Computed values

Calculations on Ag1 Ge1 La3 Te7 in P63 with r²SCAN + spin-orbit coupling yield a hole-band spin splitting of 10 meV, a valence-band linear Rashba/Dresselhaus spin-splitting coefficient of 0.23 eV Å and a spin splitting Δ_CB of 15 meV.